According to r²SCAN+U, the (100) surface of Ni8Cr2O11 [P-1, no. 2] has a surface energy of 1.80 J/m2.
According to r2SCAN meta-GGA, the (210) surface of CaCu9In2 [P4/mbm, no. 127] has a surface energy of 1.34 J/m2.
At the HSE06+D3 level, chalcopyrite BeSiSb2 shows a formation energy of 0.06 eV/atom.
At the r²SCAN+rVV10 level, Mg2HfSn2Se8 [C2/m, no. 12] shows a magnetic moment of 0.00 μB/atom.
At the DFT (PBEsol) level, the (121) surface of Hf4ReZn3 [Pmmm, no. 47] shows a surface energy of 2.13 J/m2.
At the HSE06, as a correction to r²SCAN+rVV10 level, the (110) surface of AlGeSbO6 [P42nm] shows an ionisation energy by HSE06 of 9.22 eV and an electron affinity by HSE06 at the most stable face of 5.23 eV.
According to r2SCAN meta-GGA, the (0001) surface of Nb3C2O2 [P-3m1, no. 164] has a surface energy of 0.06 J/m2.
At the HSE06 hybrid DFT level, MgBeTe2 [I-42d, no. 122] shows a calculated least direct gap of 2.86 eV and a calculated band gap with spin-orbit coupling of 2.58 eV.
According to HSE06 hybrid DFT, K4CuCl5 [Cmcm, no. 63] has a calculated least direct gap of 4.10 eV.
At the HSE06 hybrid DFT level, Be2SeS [P6_3mc, no. 186] shows a volume of 15.7 Å³/atom.
According to r2SCAN meta-GGA, the (010) surface of Sc4As3Se [Cmmm] (remark: on the ScAs side of (010), N next to Sc, H to As) has an energy of NH3's fragments side by side in r2SCAN of 0.64 eV.
At the r²SCAN+rVV10 level, KTlTe2 [I4/mcm] shows a shear modulus of 13 GPa and a Young's modulus of 32 GPa.